DFT results

* LaPdSb2 (space group P4/nmm), (100) surface, 8.9 Å film: DFT (r2SCAN) average DOS within approximately ±0.2 eV of the Fermi level 0.631 states/eV per atom
* ordered Sn0.5Ge0.5Bi2Te4, Pb_Bi (site 2 of 2) in a sheet, 1/8 substitution: hybrid DFT (HSE06) calculated widest band gap in the vicinity of the Fermi level 0.916 eV, calculated occupied-unoccupied gap 0.000 eV
* ordered CuAlS1.5Te0.5 (space group C2): hybrid DFT (HSE06) calculated widest band gap in the vicinity of the Fermi level 2.441 eV, calculated occupied-unoccupied gap 2.441 eV
* TaHf2Se6, two-dimensional crystal: rMS-RPBEl (remark: doubtful) average DOS within approximately ±0.4 eV of the Fermi level 0.376 states/eV per atom
* Mn5Ge3 (space group Im-3m): rVV10 net magnetic moment μ 0.63 Bohr magnetons per atom; vs expt.: Mn5Ge3 (hexagonal Mn5Si3 (D8_8) type, P63/mcm): saturation moment per atom = 1.56 μB (earlier measurement)
* (100)-oriented SnSrS2 surface (space group P21/m), 12.6 Å slab: DFT-PBEsol electron affinity (EA) 3.45 eV
* PtRuCo5Nb5 (space group Imm2): hybrid DFT (HSE06) calculated band-gap energy 0.00 eV
* Y7Co2Te2 (space group Imm2): N12 average DOS within approximately ±0.4 eV of the Fermi level 0.946 states/eV per atom
* CdZnS2 (space group P-4m2), neutral Cd vacancy, 32-atom cell: hybrid DFT (HSE06) calculated occupied-unoccupied gap 0.000 eV
* (010)-oriented VS surface (space group Pnma), 9.5 Å slab: hybrid DFT (HSE06) (remark: doubtful: it includes the strain energy of another functional's geometry) γ_surf 1.18 J/m2
* SnW2NbS8 (space group P3m1), V_S[0] (site 1 of 8), 36-atom simulation cell, with respect to the elemental phases: mBEEF (remark: doubtful: it includes the strain energy of another functional's geometry) ΔEf 3.51 eV
* CdHgC4N4Se4 (space group P1), Bi substituting for Se, 1 in 8: DFT (r2SCAN) total magnetic moment per cell 1 μ_B
* Fe4Ni (space group R-3m): EAM (force field) elastic stiffness coefficient c11 136.4 GPa, elastic stiffness coefficient c12 110.4 GPa, elastic stiffness coefficient c13 47.93 GPa, elastic stiffness coefficient c33 150.2 GPa, elastic stiffness coefficient c44 -11.85 GPa
* MnCu2SiSe4 (space group Pmn21), Co_Cu, 1/8 substitution: hybrid DFT (HSE06) calculated widest band gap in the vicinity of the Fermi level 1.598 eV, calculated occupied-unoccupied gap 1.598 eV, total magnetic moment per cell 22 μ_B, highest spin moment of any atom 4.547 μ_B
* (110)-oriented Ga2Cs2As2O surface (space group C2/m), 7.6 Å slab: HISS+SOC electron affinity (EA) 1.25 eV
* ordered VTa0.5Nb0.5O4 (space group Immm), v_V[0], 36-atom simulation cell, with respect to the elemental phases: hybrid DFT (HSE06) (remark: doubtful: it includes the strain energy of another functional's geometry) ΔEf 6.47 eV
* BeHg3Te4 (space group Amm2), Ag substituting for Hg (site 2 of 2), 1 in 12: r2SCAN+D4 calculated widest band gap in the vicinity of the Fermi level 0.266 eV, calculated occupied-unoccupied gap 0.000 eV
* OsPbBaO6 (space group P312): hybrid DFT (HSE06) calculated widest band gap in the vicinity of the Fermi level 0.925 eV, calculated occupied-unoccupied gap 0.925 eV
* GaZn3Ba (space group I4mm), V_Zn[0] (4-fold site), 25-atom simulation cell: DFT (r2SCAN) mean radial displacement of the defect's first coordination shell (positive outward) 0.069 Å, maximum host-atom displacement Δr_max 0.300 Å
* HfZn2GeO6 (space group R3): DFT-PBEsol V/N 10.6 Å3/atom
* (11-20)-oriented ordered CsYS1.5Te0.5 surface (space group P3m1), 6.2 Å slab: hybrid DFT (HSE06) average nearest-neighbour interatomic distance 2.862 Å, geometric slab thickness excluding atomic radii 5.726 Å, minimum distance between any two atoms 2.568 Å
* AlCuBaSi2 (space group I-4m2): DFT (r2SCAN) average DOS within approximately ±0.4 eV of the Fermi level 0.219 states/eV per atom
* perovskite VYO3 (space group Pnma), Br_O (4-fold site), 1/24 substitution: DFT-PBEsol average DOS within approximately ±0.4 eV of the Fermi level 0.456 states/eV per atom, near-EF spin polarization 96.73 %, total magnetic moment per cell 17 μ_B, highest spin moment of any atom 1.608 μ_B
* 1T-PdTe2: r2SCAN+rVV10 average DOS within approximately ±0.4 eV of the Fermi level 0.460 states/eV per atom
* Y2Rh2Zn (space group C2/c): r2SCAN+rVV10 average DOS within approximately ±0.2 eV of the Fermi level 0.494 states/eV per atom
* PtY2 (space group Pnma), Au_Pt, 1/8 substitution: r2SCAN+SOC average DOS within approximately ±0.4 eV of the Fermi level 0.880 states/eV per atom
* (001)-oriented RuV11 surface (space group Immm), 12.5 Å slab: SOGGA E_vac − EF 4.80 eV
* TiEuO3Cl (space group C2/m): hybrid DFT (HSE06) net magnetic moment μ 1.00 Bohr magnetons per atom
* GaCoMn2 (space group F-43m), Ge_Ga, 1/8 substitution: PBEsol+DMFT maximum long-time d-shell magnetic moment in the paramagnetic phase 3.296 μ_B, largest instantaneous d-shell moment m_inst 3.516 μ_B
* CdI2 (space group R-3m): HSE06+D3 calculated band-gap energy 3.34 eV; vs expt.: CdI2 (phase not stated): band gap = 3.1 eV (bulk)
* MgAg2TeSe4 (space group Imma), (110) surface, 5.6 Å film: DFT-PBEsol average nearest-neighbour interatomic distance 2.587 Å, geometric slab thickness excluding atomic radii 3.997 Å, minimum distance between any two atoms 2.529 Å
* Fe2PtNi (space group R-3m), (10-10) surface, 6.8 Å film: PET-OMat-S (machine-learned potential) γ_surf 2.03 J/m2